- CsLiSeO4 [P31c]: r2SCAN rms displacement at 298 K (O, c) 0.167 Å, rms displacement at 298 K (O, perpendicular to c) 0.158 Å